## a 5-atom In cluster on Mo(110), unreacted with the surface
PBEsol results
remark: the same calculation in r2SCAN+rVV10 missed its lab check; a larger cell may hold a lower, longer shape
energy of the heaped or upright form less the flat-lying form: 0.92 eV